Calculated properties

V2Nb (P6_3/mmc)
functional: LDA (VWN)
density of states N(E) averaged over approximately E_F ± 0.4 eV: 1.049 states/eV per atom

PdBaP (P2_13), sulfur substitutional on phosphorus, site fraction 1/16
functional: vdW-DF-C09
remark: doubtful: it includes the strain energy of another functional's geometry
ΔE_sub: -1.01 eV

Pt2Ti2SSe7 (P3m1), chlorine substitutional on selenium (site 6 of 7), site fraction 1/21
functional: rVV10
density of states N(E) averaged over approximately E_F ± 0.4 eV: 0.445 states/eV per atom

Ni12CoMn2 (C2/m)
functional: r²SCAN
ΔE_f: -0.02 eV per atom